DFT results

CPbSiSn (No. 6) (m/n superlattice, m = 2, n = 2) was studied in GGA-PBEsol, where its electronic DOS in a window of about ±0.4 eV centered on the Fermi energy equals 0.219 states/eV per atom.

Within LDA, ordered Hf0.25Zr0.25Ti0.5N (No. 10) (m/n superlattice, m = 2, n = 2) is found to have an electronic DOS in a window of about ±0.4 eV centered on the Fermi energy of 0.370 states/eV per atom.

NbW2CrAsP (Pm) (2 + 2 superlattice) was studied in r²SCAN, where its electronic DOS in a window of about ±0.4 eV centered on the Fermi energy equals 0.487 states/eV per atom.

Within GGA-PBE, GeLaPt2Si (No. 129) is found to have an electronic DOS in a window of about ±0.4 eV centered on the Fermi energy of 0.516 states/eV per atom.

Within GGA-PBEsol, CNNbZr (No. 129) (m/n superlattice, m = 2, n = 2) is found to have an electronic DOS in a window of about ±0.4 eV centered on the Fermi energy of 0.358 states/eV per atom.

Cu3Ga (P63/mmc) was studied in GGA-PBEsol, where its electronic DOS in a window of about ±0.4 eV centered on the Fermi energy equals 0.315 states/eV per atom.

Within r²SCAN, CHf2N3Zr2 (No. 8) (m/n superlattice, m = 4, n = 4) is found to have an electronic DOS in a window of about ±0.4 eV centered on the Fermi energy of 0.265 states/eV per atom.

TaWZr (No. 74) was studied in r²SCAN, where its electronic DOS in a window of about ±0.4 eV centered on the Fermi energy equals 0.692 states/eV per atom.